Calculated properties

| formula | symmetry | method | density of states at the Fermi level with spin-orbit coupling [per eV per atom] |
|---|---|---|---|
| La7Ru2Sn2 | Imm2 | r2SCAN meta-GGA | 0.91 |
| ScMg2Au4Al | R-3m | r2SCAN meta-GGA | 0.36 |
| Fe2As3Te | Pm | r2SCAN meta-GGA | 0.23 |
| CaAsI | P21/m | r2SCAN+rVV10 | 0.06 |